Q: What does DFT-r2SCAN give for Ba2(Se2O5)(SeO3) (P-1)?
A: The ΔE_f is -1.74 eV per atom.

Q: What does DFT-r2SCAN give for La2AuAl6Si4 (R-3m)?
A: The ΔE_f is -0.47 eV per atom.

Q: What does DFT-r2SCAN give for orthorhombic ZnRh2Sc2 (Immm, No. 71)?
A: The ΔE_f is -0.82 eV per atom.

Task: estimate the DFT-r2SCAN result for cubic VKRb2H6 (Fm-3m, No. 225).
Answer: ΔE_f -0.25 eV per atom

Q: What does DFT-r2SCAN give for trigonal Sn2Ru3Sc (P-3m1, No. 164)?
A: The ΔE_f is -0.45 eV per atom.

Task: estimate the DFT-r2SCAN result for orthorhombic Sc3OS (Cmcm, No. 63).
Answer: ΔE_f -2.06 eV per atom

Q: What does DFT-r2SCAN give for monoclinic UAcLiO5 (C2/c, No. 15)?
A: The ΔE_f is -3.29 eV per atom.

Q: What does r2SCAN+U give for triclinic SnNpLi2Br8 (P-1, No. 2)?
A: The ΔE_f is -1.44 eV per atom.

Q: What does DFT-r2SCAN give for NbPd14Zn (P4/mmm)?
A: The ΔE_f is -0.23 eV per atom.

Task: estimate the DFT-r2SCAN result for Sc11Zn4In9 (Cmmm).
Answer: ΔE_f -0.49 eV per atom

Task: estimate the DFT-r2SCAN result for tetragonal CuPt4Nb5 (P4/mmm, No. 123).
Answer: ΔE_f -0.54 eV per atom

Task: estimate the DFT-r2SCAN result for tetragonal Mg4Ca5Ba (P4/mmm, No. 123).
Answer: ΔE_f -0.05 eV per atom

Task: estimate the r2SCAN+rVV10 result for rhombohedral Cd4KAs3 (R-3m, No. 166).
Answer: ΔE_f -0.34 eV per atom

Task: estimate the r2SCAN+U result for orthorhombic CuCaSrO3 (Imm2, No. 44).
Answer: ΔE_f -2.40 eV per atom

Q: What does r2SCAN+rVV10 give for monoclinic PbSrSiS4 (P21/m, No. 11)?
A: The ΔE_f is -1.29 eV per atom.

Task: estimate the DFT-r2SCAN result for rhombohedral Ag2MgBa (R3m, No. 160).
Answer: ΔE_f -0.16 eV per atom